DFT-r2SCAN gives AuPt<sub>9</sub>Ni<sub>2</sub> in P4/mmm a net moment of 0.00 μB/atom.

DFT-r2SCAN gives RuFe<sub>4</sub>Nb in F-43m a net moment of 1.86 μB/atom.